Computed values

An O substitutional in Si (in its lowest form at each charge) was studied in DFT-HSE06 (remark: a charge isn't stable at this strain), where its thermodynamic transition level ε(+1/0) relative to the valence band maximum at a hydrostatic volumetric strain of -1.5% equals -0.075 eV, its ε(+1/0) − E_VBM at -2% (001) biaxial strain, lowest-energy orientation equals -0.499 eV, its ε(+1/0) − E_VBM at +2% (001) biaxial strain, lowest-energy orientation equals -0.062 eV and its CTL (+1/0) from the valence band edge at -1% strain, [110] uniaxial loading, most favourable orientation equals -0.098 eV.